DFT results

formula & system & theory & result \\
\hline
[HfF$_3$(OH)$_3$]²⁻(aq) & octahedral, spin multiplicity 1 & ωB97M-V/SMD//B3LYP-D4 with no outer waters & intrinsic atomic orbital partial charge on hafnium 1.73 e; mean IAO partial charge on the F ligands -0.65 e; IAO charge per coordinated OH group (avg.) -0.59 e; max q$_{IAO}$(H) 0.379 e \\
aqueous [Hf(C$_{10}$H$_{12}$N$_2$O$_8$)(H$_2$O)$_2$] complex & dodecahedral, singlet, ligand bound by 2 amine N and 4 carboxyl O; ligand, in any protonation state: ethylenediaminetetraacetate & ωB97M-V/SMD//B3LYP-D4 with no outer waters & intrinsic atomic orbital partial charge on hafnium 1.69 e; intrinsic atomic orbital charge on the ethylenediaminetetraacetate ligand -2.09 e; mean IAO charge of the aqua ligands 0.20 e; max q$_{IAO}$(H) 0.441 e \\
aqueous [Hf(SO4)2(H2O)4] & dodecahedral, singlet, ligand bound by 4 sulfuryl O; ligand, in any protonation state: sulfate & ωB97M-V/SMD//B3LYP-D4 with no outer waters & intrinsic atomic orbital partial charge on hafnium 1.73 e; mean IAO group charge of a coordinated SO$_4$ unit -1.33 e; mean IAO charge of the aqua ligands 0.23 e; max q$_{IAO}$(H) 0.454 e \\
[Hf(C$_2$H$_4$NO$_2$)(OH)$_5$]²⁻(aq) & pentagonal bipyramidal, singlet, ligand bound by 1 amine N and 1 carboxyl O; ligand, in any protonation state: glycinate & ωB97M-V/SMD//B3LYP-D4 with no outer waters & intrinsic atomic orbital partial charge on hafnium 1.60 e; intrinsic atomic orbital charge on the glycinate ligand -0.59 e; IAO charge per coordinated OH group (avg.) -0.60 e; max q$_{IAO}$(H) 0.372 e \\
aqueous [Hf(H$_2$NSO$_3$)(OH)$_3$(H$_2$O)$_2$] complex & distorted octahedral, singlet, ligand bound by 1 sulfuryl O; ligand, in any protonation state: sulfamate & ωB97M-V/SMD//B3LYP-D4 with no outer waters & intrinsic atomic orbital partial charge on hafnium 1.72 e; IAO charge on the H$_2$NSO$_3$ ligand -0.60 e; mean IAO charge of the aqua ligands 0.13 e; IAO charge per coordinated OH group (avg.) -0.46 e; max q$_{IAO}$(H) 0.437 e \\
aqueous-phase [Hf(HO$_2$)(OH)(H$_2$O)$_5$]2+ & distorted dodecahedral, singlet, ligand bound by 1 O and 1 OH, protonated at coordinated O; ligand, in any protonation state: peroxide & ωB97M-V/SMD//B3LYP-D4 with no outer waters & intrinsic atomic orbital partial charge on hafnium 1.75 e; IAO charge on the HO$_2$ ligand -0.44 e; mean IAO charge of the aqua ligands 0.22 e; IAO partial charge of the OH ligand -0.42 e; max q$_{IAO}$(H) 0.450 e \\
aqueous-phase [Hf(H$_3$SiO$_4$)(OH)(H$_2$O)$_5$]2+ & distorted pentagonal bipyramidal, singlet, ligand bound by 1 O, protonated at O ×3; ligand, in any protonation state: silicate & ωB97M-V/SMD//B3LYP-D4 with no outer waters & intrinsic atomic orbital partial charge on hafnium 1.80 e; IAO charge on the H$_3$SiO$_4$ ligand -0.43 e; mean IAO charge of the aqua ligands 0.21 e; IAO partial charge of the OH ligand -0.41 e; max q$_{IAO}$(H) 0.450 e \\
aqueous [Hf(SO$_4$)(OH)$_2$(H$_2$O)$_3$] complex & distorted octahedral, singlet, ligand bound by 1 sulfuryl O; ligand, in any protonation state: sulfate & ωB97M-V/SMD//B3LYP-D4 with no outer waters & intrinsic atomic orbital partial charge on hafnium 1.76 e; IAO charge on the SO$_4$ ligand -1.45 e; IAO charge per coordinated OH group (avg.) -0.42 e; mean IAO charge of the aqua ligands 0.18 e; max q$_{IAO}$(H) 0.454 e \\